Calculations on tetragonal (P4mm) KNbO3(001) sandwiched between short-circuited Pd(001) electrodes (17 cation planes thick, ending in NbO2, fcc Pd strained to fit the film, abrupt single-domain model) with r²SCAN+rVV10 (remark: not checked against measurements; carriers spilled into the film in r2SCAN+rVV10, so barriers and fields reflect a pinned band edge, not the interface) yield a normal component of the zero-field polarisation for the structure at the film's mid-thickness of 30.7 μC/cm2. Calculations on the reaction Mo(CO)6 → Mo(CO)5* + CO at a full inhibitor layer of 1,2,4-triazole (bound by triazole + NH2* → C2H2N3* + NH3; 3.4 per nm²) on amorphous Si3N4 with 4.3 NH2 and 4.3 NH per 100 Å² of surface (1.16 nm² cell, gas at 10 Pa) with transition-state theory on HSE06-D3(BJ)//r²SCAN+rVV10 (remark: not checked against measurements; its edge-sharing tetrahedra may be unusually reactive; one patch of a glass that a learned potential made; the slab has a lower form; with estimated vibrations) yield a log10(net TOF / s⁻¹) at 150 °C, without competing reactions of -14.0, a log10(net TOF / s⁻¹) at 250 °C, without competing reactions of -11.4 and a log10(net TOF / s⁻¹) at 350 °C, without competing reactions of -9.6. Calculations on Cu3Al (space group Pmmn) (with the a axis shorter than b) with r2SCAN (remark: not checked against measurements) yield a Schottky disorder energy per formula unit, well-separated vacancies of 4.50 eV, an E_f of an antisite pair at infinite separation of 0.73 eV, an E_f(V_Cu + Cu_i) at infinite separation of 4.24 eV and an E_f(V_Al + Al_i) at infinite separation of 5.36 eV. Calculations on a free pair of neutral phosphorus and copper atoms (lowest electronic state found, classical scattering by the repulsive part of the potential, P striking Cu at rest, by laboratory energy) with scalar-relativistic r²SCAN (remark: not checked against measurements) yield a S_n at 149 eV of 189 eV Å², a S_n at 446 eV of 346 eV Å², a S_n at 1487 eV of 597 eV Å² and a S_n at 4462 eV of 837 eV Å².